formula & space group & case & functional & remark & result \\
\hline
TiAl$_3$ (titanium trialuminide) & I4/mmm, No. 139 & vacancy-mediated migration of Cu, on Al's site, paired with a vacancy of Al & r²SCAN & - & Q$_{Bader}$(Cu), lowest-energy state -1.30 e; μ(Cu) in the lowest-energy state 0.0 μ_B; ground-state relaxation volume -6.2 Å³; shortest Cu–Al interatomic distance in the most stable configuration 2.59 Å; shortest Cu–Ti interatomic distance in the most stable configuration 2.86 Å \\
In-Zn-O in the amorphous phase (In:Zn at. ratio 1:2) & - & In atom (bonded to 5 O and 1 H; to 5 O without the defect; 2.20 Å from the defect) at interstitial H (charge -1; as H on metal; nearest metals Zn at 1.5 Å, In at 2.2 Å, Zn at 2.5 Å, In at 2.6 Å and Zn at 2.8 Å) & r²SCAN & not checked against measurements; a learned potential made the glass; usually not the lowest form at this charge; includes a lasting rearrangement of the glass; without the cell's charged background, about 0.2 eV higher per unit of positive charge; with the core hole its sign may differ & initial-state In 1s binding energy relative to the average for indium in the defect-free film 0.21 eV; initial-state indium 1s core-electron binding energy minus that of the same atom without the defect -0.04 eV \\
rutile germanium dioxide & - & Ta at an interstitial site & DD-RSH-CAM & a lower state may be missing; spin-orbit coupling matters here, and is left out; less sure for a partly filled d or f shell; the host's gap may be too wide; this method missed its lab check & (3+/1+) level relative to the valence band maximum 4.43 eV; (3+/1+) level's depth below the conduction band minimum 0.80 eV \\
the reaction BF* → B* + F* on Mo(110) precovered with 23.2 B per nm² & - & 1.12 nm² cell & rev-vdW-DF2 & this method missed its lab check on clean surfaces' barriers; the barrier may be too high, as the path starts above the reactants' lowest state & barrier height from the adsorbed reactant to the transition state 1.36 eV; reverse activation barrier from the separately adsorbed products 1.42 eV; change in transition-state energy from the clean surface, with both energies relative to the gas -0.42 eV \\
NH$_3$ on GaAs(110) where each outermost Ga holds one OH and each outermost As holds one H & - & coverage 0.74 per nm², intact & ωB97M-V//r2SCAN+rVV10 & not checked against measurements; the surface is metastable, as it has a lower form; at best metastable, as a reacted form is lower in r2SCAN+rVV10; a bond of the surface opens & ΔE$_{ads}$ (negative means binding) -0.68 eV \\
non-crystalline Si$_3$N$_4$ with 4.3 surface NH$_2$ and 4.3 surface NH per square nanometer & - & full inhibitor layer of 2,2,6,6-tetramethyl-3,5-heptanedione (enol) (bound by Hthd + NH2* → C11H19O2* + NH3), 1.16 nm² cell, 1.7 molecules per nm² & optB88-vdW//r2SCAN+rVV10 & r2SCAN+rVV10 missed its lab check on layers' densities and losses; one patch of a glass that a learned potential made; the slab has a lower form; this layer may not form & mean energy of reaction per molecule -0.77 eV; energy change on re-adsorption of the most loosely bound inhibitor molecule -1.01 eV \\
IrO$_2$ + I⁻ channel of DEA to gaseous IrO$_2$I & - & - & r2SCAN-D4//ωB97X-D3(BJ) & not checked against measurements & 0 K thermochemical threshold energy -0.15 eV \\
C$_{96}$H$_{54}$ model of a-C:H at 36 at% H & - & one Kr atom, at one cell's bottleneck, centred 1.49 Å from the nearest atom of the undisturbed glass, closest contact Kr to H 1.94 Å & transition-state theory on r2SCAN+rVV10 & not checked against measurements; the glass is a bond-switching model; uncertain by an order of magnitude or more; a real film may be far more permeable & cell-specific log10 permeability (mol/(m s Pa), dilute gas, T = 25 °C) -86.9; cell-specific log10 permeability (mol/(m s Pa), dilute gas, T = 200 °C) -60.2; cell-specific log10 permeability (mol/(m s Pa), dilute gas, T = 400 °C) -46.7 \\
a 3-atom Ir cluster on Si(100)-(2×1), with one Cl on each dimer atom & - & lowest form found, including any reaction with the surface & GGA-PBEsol & the same calculation in r2SCAN+rVV10 missed its lab check; an atom lies within the surface; may include a change of the surface itself; includes the cost of raising sunken adatoms to the surface; it reacts with the surface, and a lower structure may well be missing & −E$_{form}$ per atom of the adsorbed cluster, relative to isolated adatoms (positive = stable) 0.24 eV \\
bcc W(100) under a monolayer of hexagonal BN & - & 161 Å² surface cell & PBEsol+SOC + Boltzmann transport & the same calculation in r2SCAN missed its lab check; the bare face reconstructs in this cell & surface diffuseness 1 − p (0 = fully specular) 0.738; slope of film resistivity versus inverse thickness per surface, thick-film limit 14.91 μΩ cm nm \\
gas-phase reaction Ti(N(CH3)2)4 + cyclo[NHSiH2NHSiH2] → Ti(cyclo[NSiH2NHSiH2])(N(CH3)2)3 + HN(CH3)2 & - & second reactant: a molecular model of a silazane ring of two Si; surface modeled: silicon nitride & transition-state theory with Eckart tunneling on r2SCAN-D4//ωB97X-D3(BJ) & not checked against measurements; a structure keeps a stray imaginary mode & log₁₀[k$_∞$(100 °C)/(cm³ molec⁻¹ s⁻¹)] -19.7; log₁₀[k$_∞$(200 °C)/(cm³ molec⁻¹ s⁻¹)] -19.0; log₁₀[k$_∞$(300 °C)/(cm³ molec⁻¹ s⁻¹)] -18.4; log₁₀[k$_∞$(400 °C)/(cm³ molec⁻¹ s⁻¹)] -18.0 \\
amorphous HfO2 with 6.7 OH per nm², after adsorbing 3.3 HCl per nm² & - & 1.20 nm² cell & HSE06//r2SCAN+rVV10 & a rebuilt layer, which a real surface needn't reach; one patch of a glass that a learned potential made & shift of the vacuum level from the unmodified surface, relative to the potential deep in the slab 0.86 eV \\
α-cristobalite SiO2(101) with 4.9 single silanols per nm² & - & surface O atom (bonded to Si, and to Hf of the adsorbate; 0.2 Å below the adsorbate-free surface's top heavy atom) beside the adsorbed product of the step O-Hf(C5H5)(NMe2)2* + H → O-Hf(C5H5)(NMe2)(NMeCH2)* + H2 (earlier: HfCp(NMe2)3 binds at O-H and loses NMe2 as HNMe2), coverage 0.61 per nm² & HSE06 ΔSCF on r2SCAN+rVV10 geometries & its lab check passed, but had no case like this; the product may have lower forms & O 1s core-level binding energy (CLBE, from the surface's pre-adsorption vacuum level, aligned to one measured peak) 536.51 eV; O 1s CLS relative to the substrate component -1.44 eV \\
asymmetric 27.8° grain boundary (2 -8 7)/(-10 4 1) (Σ13) in fluorite NiSi2 & - & - & RPBE & not checked against measurements & specific grain boundary energy 0.93 J m⁻² \\
third transition state in the aqueous cleavage of the Si-O bond of Si(OH)F2-OH by HF & - & 3 further explicit waters, etchant at 1 mol/L, associative path; at this point: Si-O breaks & B3LYP-D4/C-PCM & the vibrations don't confirm a saddle & Si–O distance to the leaving group 2.644 Å; absolute value of the imaginary frequency 21 cm⁻¹ \\
a-Al$_2$O$_3$ with a surface OH coverage of 7.2 per nm² & - & reaction O-H* + WF6 → O-WF5* + HF at a full inhibitor layer of bis(dimethylamino)dimethylsilane (bound by SiMe2(NMe2)2 + H* → SiC4H12N* + C2H7N; 1.8 per nm²), less one molecule per cell,, 1.11 nm² cell & optB88-vdW//r2SCAN+rVV10 & not checked against measurements; one patch of a glass that a learned potential made; other bonds change too; the slab has a lower form & E(adsorbed products) − E(separated reactants) -1.81 eV; ΔE, separated reactants → separated products -0.99 eV \\
interstitial hydrogen in amorphous indium gallium zinc oxide (In:Ga:Zn = 2:1:3) & - & 162-atom sample no. 6 & HSE06 (relaxed in HSE06) + transition-state theory with r2SCAN prefactors & a learned potential made the glass; the activation energy is too high, to judge by measurements & log10(D [cm²/s]) (q = +1, T = 100 °C) -20.2; log10(D [cm²/s]) (q = +1, T = 200 °C) -16.1; log10(D [cm²/s]) (q = +1, T = 300 °C) -13.5; log10(D [cm²/s]) (q = +1, T = 400 °C) -11.6 \\
amorphous oxide with a metal composition of In:Ga:Zn = 2:2:1 & - & Ga atom (bonded to 4 O at 1.82 to 1.93 Å), defect-free, quenched sample 2 & r²SCAN & such values missed their lab check; a learned potential made the glass & ⁷¹Ga quadrupole coupling C_Q (eQV_zz/h) -17.3 MHz; electric field gradient asymmetry parameter 0.45 \\
fluorinated wurtzite ZnO(10-10), with 11.9 F per nm² & - & surface Zn atom (bonded to 3 F and O, and to Cl of the adsorbate; 1.4 Å below the adsorbate-free surface's top heavy atom; Zn-F 1.94 to 2.03 Å, Zn-O 2.09 Å, Zn-adsorbate Cl 2.45 Å) beside reacted HfCl4 (split into Cl3Hf (on F, O and Zn) and Cl (on Zn)), coverage 0.75 per nm² & r2SCAN ΔSCF on r2SCAN+rVV10 geometries & its lab check passed, but had no case like this; the surface is metastable, as it has a lower form; other products may be lower & Zn 2p3/2 CLS relative to the substrate component 0.45 eV; initial-state contribution to the substrate-referenced zinc 2p3/2 binding-energy shift -0.33 eV; final-state component of the Zn 2p3/2 CLS (referenced to the substrate line) 0.78 eV \\
the gas-phase reaction Mo(C6H6)(CO)3 → Mo(CO)3 + C6H6 & - & - & r2SCAN-D4//PBE0-D3(BJ) & not checked against measurements & DH_298 (bond dissociation enthalpy) 243.7 kJ/mol \\
hexagonal La2O3 & P-3m1 & interstitial H, in its lowest form at each charge & DD-r2SCAN & not checked against measurements & lowest eigenvalue of the elastic dipole tensor in charge state +1, with the Fermi level at the VBM (positive for lattice expansion) 1.9 eV; elastic dipole P$_{mid}$ (intermediate eigenvalue, positive for outward expansion of the crystal), charge +1, E$_F$ = VBM 4.3 eV; highest elastic dipole principal value for the defect with charge +1, Fermi level at the top of the valence band (expansion positive) 8.4 eV \\
TiO$_2$:Ca (α-PbO$_2$ structure, 1 Ca_Ti and 1 V_O in the 16-f.u. cell) & - & lowest arrangement found, stress-free & r2SCAN+rVV10 & this method missed its lab check; the rutile cell can't hold a distortion that may lower it; the α-PbO2-type cell is partly reconstructed; these methods wrongly put other TiO2 phases below rutile; the α-PbO2-type cell's phonons weren't tested & relative phase energy E − E(rutile) -52.9 meV per formula unit \\
acac* + HCOOH* → Hacac* + HCOO* on Rh(211) & - & Hacac: acetylacetone (enol), acac: acetylacetonate & harmonic transition-state theory on r2SCAN+rVV10//rev-vdW-DF2 & the same calculation in rev-vdW-DF2 missed its lab check on barriers; the saddle has no imaginary mode on a rigid slab; the barrier may be too low, as DFT didn't follow the whole path; the saddle is mainly another motion than the bond's breaking; the slab's lower magnetic state isn't used & log10 of the forward rate coefficient in s⁻¹ per surface site at 200 °C, for unit coverages of the reactants 10.2; log10 of the forward rate coefficient in s⁻¹ per surface site at 300 °C, for unit coverages of the reactants 10.4; log10 of the forward rate coefficient in s⁻¹ per surface site at 400 °C, for unit coverages of the reactants 10.5; log10 of the reverse reaction rate per site in s⁻¹ at unit coverages and 300 °C 6.1 \\
gas-phase dissociative electron attachment e⁻ + CuCp2 → CuCp + Cp⁻ & - & - & ωB97M-V//ωB97X-D3(BJ) & not checked against measurements & 0 K thermochemical threshold energy 0.10 eV \\